First-principles data

Within r2SCAN, La3Cu2In7 in R-3m is found to have an Im ε_inter at ħω = 0.5 eV of 40, an Im ε_inter at ħω = 0.75 eV of 37, an Im ε_inter at ħω = 1 eV of 41, an Im ε_inter at ħω = 1.25 eV of 43, an Im ε_inter at ħω = 1.5 eV of 37 and an Im ε_inter at ħω = 2 eV of 27.
Within r²SCAN+U+rVV10, Fe(OH)Br in C2/m is found to have an avg. Bader vol. (Fe) of 11.0 Å³, an avg. Bader vol. (O) of 14.2 Å³, an avg. Bader vol. (H) of 2.5 Å³ and an avg. Bader vol. (Br) of 31.2 Å³.
Within r2SCAN, Pd₂AgCd₃ in P4/mmm is found to have a cell volume per atom of 17.5 Å3/atom.
Within r2SCAN, La₃CoGa₃ in C2/m is found to have an avg. Bader vol. (La) of 25.6 Å³, an avg. Bader vol. (Co) of 17.9 Å³ and an avg. Bader vol. (Ga) of 25.4 Å³.
CsTiON in Pca2₁ was studied in r2SCAN, where its n(N 2p) per atom summed over filled states equals 4.2 and its occupied N 2p band center relative to the valence band maximum equals -1.78 eV.
MnPd₅Ge in P4/mmm was studied in r2SCAN, where its bulk modulus equals 158 GPa.
Ni3Pt in P4/mmm was studied in r2SCAN, where its net magnetization equals 0.65 Bohr magnetons per atom. Experiment gives Ni0.75Pt0.25 (alloy) a saturation moment per atom of 0.44 μB.
Li₂PdRh₂O₆ in C2/m was studied in r2SCAN, where its cell volume per atom equals 10.3 Å3/atom.
Mg₅Ag₄Zn in P4/mmm was studied in r2SCAN, where its avg. Bader vol. (Mg) equals 6.3 Å³, its avg. Bader vol. (Ag) equals 29.8 Å³ and its avg. Bader vol. (Zn) equals 28.1 Å³.
K3ZnB5O10 in P21/c was studied in r²SCAN with spin–orbit coupling, where its energy separation of the spin-split valence bands equals 0.00 meV, its valence-band spin-splitting constant equals 0.00 eV Å, its CB spin splitting equals 0.00 meV and its linear spin-splitting coefficient of the conduction band equals 0.00 eV Å.
DyHoO₂Te in P2₁/m was studied in r2SCAN, where its cell volume per atom equals 20.1 Å3/atom.
Ni2RhGe in Fmmm was studied in r2SCAN (remark: metallic, and in good metals electrons carry most of the heat), where its K/G equals 2.69, its speed of sound (longitudinal) equals 5.66 km s⁻¹, its S-wave velocity VS equals 2.82 km s⁻¹, its average sound velocity equals 3.17 km s⁻¹, its Debye temperature θD equals 410 K and its κ_min equals 1.2 W m⁻¹ K⁻¹.
Within r²SCAN+rVV10, CH₇F₅N₆O₂S in P1̄ is found to have an elastic constant C45 of 3.4 GPa, an elastic constant C46 of -0.5 GPa and an elastic constant C56 of -2.4 GPa.
Rb2Mg5Sb4 in Cmcm was studied in r²SCAN+rVV10, where its cell volume per atom equals 30.3 Å3/atom.
La₁₂Sn₅S₂₈ in P1 was studied in r²SCAN with spin–orbit coupling, where its energy separation of the spin-split valence bands equals 0.00 meV, its valence-band spin-splitting constant equals 0.07 eV Å and its CB spin splitting equals 0.00 meV.
MgHf2Zr in P4mm was studied in r2SCAN, where its Im ε_inter at ħω = 0.5 eV equals 48, its Im ε_inter at ħω = 0.75 eV equals 40, its Im ε_inter at ħω = 1 eV equals 41, its Im ε_inter at ħω = 1.25 eV equals 36, its Im ε_inter at ħω = 1.5 eV equals 34 and its Im ε_inter at ħω = 2 eV equals 22.